compound & system & functional & remark & result \\
\hline
bare, unpassivated amorphous InGaZnO$_{4}$ & surface Zn atom (bonded to 3 O, and to O of the adsorbate; 1.8 Å below the adsorbate-free surface's top heavy atom) beside intact adsorbed dicobalt hexacarbonyl tert-butylacetylene, surface coverage 0.86 nm⁻² & HSE06 ΔSCF on r2SCAN+rVV10 geometries & its lab check passed, but had no case like this; one small patch, and a learned potential made the glass; its calibration, in a metal, may not carry over & core-level Zn 2p3/2 binding energy (from the vacuum level of the adsorbate-free surface, calibrated to one measured line) 1027.92 eV \\
ZnO(10-10) (wurtzite, clean surface) & - & r2SCAN ΔSCF on r2SCAN+rVV10 geometries & its calibration, in a metal, may not carry over & core-level Zn 2p3/2 binding energy (interior line, about 5 Å deep, from the vacuum level, calibrated to one measured line) 1026.10 eV \\